## amorphous InGaZnO4 of low density (4.75 g/cm³), Ga atom (bonded to 4 O at 1.83 to 1.90 Å), defect-free, quenched sample 4
r²SCAN with semicore states results
remark: such values missed their lab check; a learned potential made the glass
gallium-71 quadrupolar coupling C_Q: 21.0 MHz